Q: What does DFT-HSE06 give for a vacancy of O in α-Al2O3 (R-3c) (charge +1, spin 1/2, about C2 symmetry, nucleus: O with 4 Al at 1.84 to 1.99 Å, 1.84 Å from the atom with the most spin, mean of 2 alike)?
A: The integrated p spin density inside the atomic PAW sphere is 0.009 electrons.

Q: What does DFT-PBEsol give for an α-In2Se3-type monolayer of In2Se3 at the transition state of uniform reversal with its dipole opposite to the polar form's (the polar form is taken with its fourfold metal below and sixfold above, in an applied vertical field D/ε0, positive upward, atoms held fixed) (remark: not checked against measurements)?
A: The relative energy with respect to the polar structure at 2 V/nm is 7.94 meV per 5-atom cell.

Task: estimate the DFT-PBEsol result for Zn/Zr co-substituted wurtzite Al0.75Sc0.25N with cation-site fractions of 4.17% Zn and 4.17% Zr (zero stress, single Al32Sc12Zr2Zn2N48 SQS, monodomain state) (remark: the same calculation in r2SCAN+rVV10 missed its lab check).
Answer: piezoelectric charge coefficient (d33) 23.1 pm/V, piezoelectric charge coefficient (d31) -8.5 pm/V, piezoelectric charge coefficient (d15) -3.3 pm/V and d33,f piezo coefficient of a clamped thin film (c-axis direction) 12.32 pm/V

Q: What does r2SCAN+rVV10 give for a short-circuited Ag(001)/BaTiO3(001)/Ag(001) capacitor with a tetragonal P4mm film (17 cation planes thick, ending in TiO2, fcc Ag strained to fit the film, abrupt single-domain model, at the interface that the polarization points toward) (remark: not checked against measurements)?
A: The areal density of O(film)–Ag(electrode) contacts is 12.7 per nm², the shortest O(film)–Ag(electrode) distance is 2.36 Å, the average O–Ag contact length (O in the film, Ag in the electrode) is 2.36 Å, the areal density of Ti(film)–Ag(electrode) contacts is 25.4 per nm², the shortest Ti(film)–Ag(electrode) distance is 3.19 Å and the average Ti–Ag contact length (Ti in the film, Ag in the electrode) is 3.19 Å.